| Crystal | System | Theory | Remark | Result |
|---|---|---|---|---|
| isolated Fe⁰–Se⁰ atom pair | lowest electronic state found, relative to the separate atoms | scalar-relativistic LDA | not checked against measurements | E_int at R = 2 Å -4.590 eV |
| amorphous In-Ga-Zn oxide (In:Ga:Zn = 4:1:1) | Zn atom (bonded to 4 O; 2.68 Å from the defect) at interstitial H (charge -1; as a hydroxyl; nearest metals Ga at 2.5 Å, Zn at 2.7 Å, In at 2.7 Å, Zn at 3.1 Å and In at 3.2 Å) | HSE06 on r2SCAN geometries | such values missed their lab check; a learned potential made the glass; it may ionize in a larger cell; metals trap two of the electrons, and in HSE06 such forms are almost never as stable as charge +1 | C_Q (e²qQ/h) of ⁶⁷Zn -30.2 MHz |
| gas-phase dissociation AsH2Et⁺ → AsHEt + H⁺ | - | ωB97M-V//ωB97X-D3(BJ) | not checked against measurements | E_diss at 0 K 7.75 eV |
| Cu3Ir surface alloy on Cu(111), confined to the top layer | - | RPBE | the added element's arrangement is assumed | vacuum work function 4.90 eV |